1T-HfSe2 (space group P-3m1, no. 164), -0.5% biaxial strain in the (0001) plane
functional: r2SCAN+rVV10
softest optical mode frequency at q = 0 (negative if unstable): 105.5 cm^-1

L12 Fe3Ga, -2.4% uniaxial strain along [001]
functional: PET-OMat-S (machine-learned potential)
softest optical mode frequency at q = 0 (negative if unstable): 177.0 cm^-1

HgZnSe2 (space group P3m1)
functional: r2SCAN meta-GGA
softest optical mode frequency at q = 0 (negative if unstable): 30.03 cm^-1

WMoTiSi3 (space group Amm2, no. 38)
functional: MACE-MPA-0 (machine-learned potential)
softest optical mode frequency at q = 0 (negative if unstable): 97.49 cm^-1

Ti3SiO8 (space group C2/m, no. 12)
functional: DFT (PBE)
softest optical mode frequency at q = 0 (negative if unstable): -175.1 cm^-1
one-third of the trace of the high-frequency dielectric tensor: 6.934
long-wavelength refractive index n∞ averaged over polarisation directions: 2.633

GeSe, freestanding sheet
functional: DFT (PBE)
softest optical mode frequency at q = 0 (negative if unstable): 182.7 cm^-1

ordered Ge0.625Si0.375 (space group P3m1, no. 156), -2.4% uniaxial strain along [0001]
functional: Tersoff (force field)
softest optical mode frequency at q = 0 (negative if unstable): 71.33 cm^-1

paraguanajuatite (Bi2Se3)
functional: PBE+D3(BJ)
softest optical mode frequency at q = 0 (negative if unstable): 43.55 cm^-1

W3Nb4 (space group R-3m, no. 166)
functional: PET-OMat-S (machine-learned potential)
softest optical mode frequency at q = 0 (negative if unstable): 32.09 cm^-1

In2GaSb3 (space group Imm2)
functional: DFT (PBEsol)
softest optical mode frequency at q = 0 (negative if unstable): 39.71 cm^-1

ordered LiCl0.75Br0.25 (space group Cmmm, no. 65), -3% uniaxial strain along [100]
functional: DFT (PBE)
softest optical mode frequency at q = 0 (negative if unstable): 85.03 cm^-1

AlInO3 (space group R3c, no. 161)
functional: DFT-LDA
softest optical mode frequency at q = 0 (negative if unstable): 149.4 cm^-1